Computed values

Calculations on CrGeTe2 in P4/mmm, No. 123 with r2SCAN+rVV10 yield a bulk modulus B_0 of 61 GPa.
Calculations on TcTi11Pb12O35F in P4mm, No. 99 with DFT (r2SCAN) yield a bulk modulus B_0 of 77 GPa.
With DFT (r2SCAN), we obtain for Cd3Pt2Cs in P6/mmm, No. 191 a bulk modulus B_0 of 62 GPa.
Calculations on pyrite-type CdS2 in Pa-3, No. 205 with DFT-LDA yield a bulk modulus B_0 of 76 GPa.